Computed values

crystal, symmetry, functional, result
In₃RuY₃Si₂, P-62m, r2SCAN, CIELAB lightness L* 74; a* 3; colour coordinate b* -6; CIELAB chroma 7
IrMo₃B₃, Cmcm, r2SCAN, "resistivity × MFP, worst axis 15.0 ×10⁻¹⁶ Ω m²"
ordered Rb₁.₅K₀.₅WS₄, P-3m1, r2SCAN+rVV10, ab-plane effective electron mass 1.6 m_e; electron effective mass along c 4.7 m_e
Au₂Pd₅Ti, I4/mmm, r2SCAN, nearest-neighbour spacing d(Pd–Pd) 2.71 Å; minimum Ti–Pd interatomic distance 2.71 Å; nearest-neighbour spacing d(Au–Au) 2.83 Å
V2O4(SO4), Pnma, HSE06, calculated minimum direct band gap 2.45 eV; calculated E_g^SOC 2.45 eV
AuFe₂Sc₈, C2/m, r2SCAN, d ln μ/d ln V of the magnetic moment μ 1.98; modulus of hydrostatic compression 65.2 GPa
Pu₂Tl₃KSe₆, C2/m, r2SCAN+rVV10, V/N 30 Å³/atom
TlPb2Cl6, P42/mnm, r2SCAN+rVV10, average QTAIM atomic volume of Tl 23.6 Å³; average QTAIM atomic volume of Pb 24.3 Å³; average QTAIM atomic volume of Cl 34.7 Å³
Ga₂Au₂Y, I4/mmm, r2SCAN, interband contribution to ε_2 at 3 eV 11; interband contribution to ε_2 at 5 eV 8.5
SnI₄O₁₂, P-1, r2SCAN+rVV10 shifted to the HSE06 gap, "energy at which direct absorption first reaches 1 per micrometre 4.40 eV; calculated offset of the absorption onset above the band gap 0.19 eV; energy at which direct absorption first reaches 10 per micrometre 4.73 eV; linear absorption coefficient (direct transitions, 589 nm) 0.00 per μm; ideal solar cell efficiency η (thickness L = 0.5 μm, direct absorption) 0.0 %"
Ni₂SrGe, Pmmn, r2SCAN, enthalpy of formation -0.4 eV atom⁻¹
Sn₂Au₂La₃, C2/m, r2SCAN, average QTAIM atomic volume of La 24.6 Å³; average QTAIM atomic volume of Au 28.2 Å³; average QTAIM atomic volume of Sn 36.9 Å³
SrGaO₄B, Pccn, r2SCAN shifted to the HSE06 gap, RI (long-wavelength limit) 1.63; high-frequency dielectric constant ε_∞ 2.66; 589 nm refractive index 1.65; long-wavelength refractive-index anisotropy 0.038; birefringence at 589 nm 0.039; Abbe number V_d 59
In₃PtPd₂La₃, P-62m, r2SCAN, interband contribution to ε_2 at 0.5 eV 67; interband contribution to ε_2 at 0.75 eV 32; interband contribution to ε_2 at 1 eV 24; interband contribution to ε_2 at 1.25 eV 24; interband contribution to ε_2 at 1.5 eV 24; interband contribution to ε_2 at 2 eV 17
Ag₂YF₆, C2/m, r2SCAN, N_v at 300 K 3.4e+20 cm⁻³; spacing between the uppermost valence band and the next one of like spin 0.30 eV; depth of the opposite-spin valence-band top below the VBM 0.33 eV
Ni₂FeScC, P4/mmm, r2SCAN, "real permittivity ε′ at 633 nm 2.7; optical dielectric constant (imaginary part, 633 nm) 17"